First-principles data

N on C's site with added H near the interface of nitrided SiO2 on the polar faces of 4H-SiC, interface 1, nitrided SiO2 against the Si face ((0001)) of 4H-SiC, 6.4 Å into the 4H-SiC / HISS (remark: one site in one model; shallow levels aren't counted; its depth differs with its charge) / stable charge with the Fermi level at the VBM of 4H-SiC: 2 e / stable charge with the Fermi level at the CBM of 4H-SiC: 0.00 e